Computed values

compound, symmetry, functional, ρ × λ (worst axis) [×10⁻¹⁶ Ω m²]
Cu-Au compound Cu₃Au₄, #12, DFT-r2SCAN, 9.77